First-principles data

According to r²SCAN, the (010) surface of LaRh (Cmcm) (ending in La over Rh) has a work function of 2.75 eV.